formula & space group & system & theory & remark & result \\
\hline
ordered CoSi$_{0.25}$Ge$_{0.75}$ & R3, No. 146 & iron atom occupying a cobalt lattice site (Fe$_{Co}$) (next to 6 Co, 6 Ge and 1 Si), biaxial ε$_∥$ = -1% in (0001) ({111} in cubic indices), 25% Fe & HSE06 hybrid DFT & doubtful: the moment doesn't fit the electron count, so bands are partly filled on this k-mesh & computed gap between the highest occupied and lowest unoccupied levels 0.000 eV; total magnetic moment per cell 1.669 Bohr magnetons; maximum spin magnetic moment on a single atom 1.434 Bohr magnetons \\
AsBeLi & P4/nmm, No. 129 & neutral arsenic monovacancy (V$_{As}$), 48 atoms per supercell & r2SCAN meta-GGA & doubtful & total magnetic moment per cell 0.921 Bohr magnetons \\
AsCa$_6$NSb$_2$ & Fm$\bar{3}$m, No. 225 & - & r2SCAN meta-GGA & - & computed band gap E$_g$ 1.0 eV \\
BaS$_2$Sn & - & (010) film, thickness ≈ 12 Å, Ca substituted for the outermost Ba & HSE06@PBE & - & EA 2.3 eV \\
ordered CdS$_{0.5}$Se$_{0.5}$ & P3m1, No. 156 & neutral selenium monovacancy (V$_{Se}$), 36-atom simulation cell, with respect to the elemental phases & r2SCAN meta-GGA & doubtful: it includes the strain energy of another functional's geometry & E$_f$ 3.1 eV \\
ordered In$_{0.5}$Ga$_{0.5}$Se & P$\bar{3}$m1, No. 164 & - & PBE+D3(BJ) & - & hole effective mass (harmonic mean over directions) 0.138 mₑ; arithmetic mean of the Voigt and Reuss shear moduli 16.03 GPa; polycrystalline Young's modulus (Hill) 40.42 GPa; elastic constant C$_{11}$ 73.96 GPa; elastic constant C$_{12}$ 22.40 GPa \\
Co$_2$IrNi & Pmmm, No. 47 & - & DFT (PBE) & not the ground state & a-axis length 2.584 angstrom; unit-cell parameter b 3.606 angstrom; c 5.116 angstrom; mass per unit volume 12.85 g cm⁻³; average nearest-neighbor distance 2.502 angstrom; shortest interatomic contact 2.457 angstrom \\
Cl$_6$CsSnTl & F$\bar{4}$3m, No. 216 & - & WC & - & mean atomic volume 29 Å^3/atom \\
hafnium orthosilicate (HfSiO$_4$) & P6$_3$mc, No. 186 & - & DFT (PBEsol) & - & computed E$_g$ (direct) 4.923 eV \\
InNTiZr & P$\bar{6}$m2, No. 187 & - & SevenNet-0 (machine-learned potential) & - & B$_0$ 141 GPa \\
NbO$_4$W & Cmmm, No. 65 & - & PET-MAD-S 1.6 (machine-learned potential) & - & B$_0$ 254 GPa \\
ordered Ge$_{0.25}$Si$_{0.75}$ & P2$_1$/m, No. 11 & neutral interstitial hydrogen (H$_{i}$), 32 atoms per supercell & DFT (PBE) & doubtful & total magnetic moment per cell 0.452 Bohr magnetons; maximum spin magnetic moment on a single atom 0.027 Bohr magnetons \\